trigonal Bi1 Pd2 Te3 (P-3m1), arsenic at the bismuth position, 1/6 substitution
functional: GGA-PBEsol
substitutional energy: 0.37 eV

monoclinic Ag2 Au3 Pt2 (C2/m)
functional: r²SCAN
shortest interatomic distance d_min: 2.754 Å

tetragonal As2 Ir1 La1 Rh1 (P4/nmm), (100) face, 6.5 Å thick film
functional: HISS
remark: doubtful: it includes the strain energy of another functional's geometry
surface formation energy: 1.20 J m⁻²

tetragonal B4 Hf1 Nb5 (P4/m)
functional: r²SCAN
mass per unit volume: 8.805 g/cm3
mean nearest-neighbour distance: 2.225 Å
lattice constant a: 6.250 Å
lattice constant c: 3.313 Å
mean interatomic distance between niobium and its 6 nearest neighbouring atoms: 2.518 Å
mean interatomic distance between hafnium and its 6 nearest neighbouring atoms: 2.660 Å

Ti2Ga (Cmcm), (001) surface, 6.8 Å film
functional: r2SCAN+SOC
remark: doubtful: it includes the strain energy of another functional's geometry
surface formation energy: 1.97 J m⁻²

monoclinic Ga1 In1 La3 Pt3 Sn1 (Pm)
functional: BEEF-vdW
calculated energy band gap: 0.00 eV

Zr2Ta2Rh (I4/mmm)
functional: PET-OMAD-S (machine-learned potential)
ΔEf: -0.32 eV atom⁻¹

monoclinic Cl2 Hg1 O2 Pb2 (C2/m), (010) face, 7.8 Å thick film
functional: r²SCAN
surface formation energy: 0.34 J m⁻²

tetragonal Fe2 Sc1 V1 (P4/mmm)
functional: WC
DOS within ~0.2 eV of EF: 0.612 states/eV per atom

tetragonal Hf3 Se2 (I4/mmm), nanosheet, 2L
functional: optB88-vdW
remark: doubtful
work function φ: 4.26 eV

TiNb2V3N6 (P1), neutral V-on-Nb antisite (site 1 of 2), 36-atom cell, from the pure elements
functional: HSE
remark: doubtful: it includes the strain energy of another functional's geometry
E_form: 0.23 eV

tetragonal yttrium selenide fluoride (YSeF) (P4/nmm)
functional: SevenNet-0 (machine-learned potential)
VRH shear modulus G: 38.53 GPa
Young's modulus E in the Hill approximation: 100.7 GPa
elastic stiffness coefficient c11: 138.4 GPa
elastic stiffness coefficient c12: 64.94 GPa
elastic stiffness coefficient c13: 64.48 GPa
elastic stiffness coefficient c33: 117.0 GPa

MgHfRhGa (F-43m), neutral H interstitial, 32-atom cell, from the pure elements
functional: PET-OMAD-S (machine-learned potential)
E_form: -0.03 eV

monoclinic Ga2 S1 Se1 Te1 (Cm), (010) face, 3.9 Å thick film
functional: HSE
surface formation energy: 0.23 J m⁻²

orthorhombic Ba1 Bi3 Pt1 (Pmn2_1), (010) face, 13.1 Å thick film
functional: r2SCAN+D3(BJ)
work function φ: 3.18 eV

orthorhombic Nb1 Rb1 S3 (Cmc2_1), (010) face, 12.2 Å thick film
functional: HSE
calculated energy band gap: 0.49 eV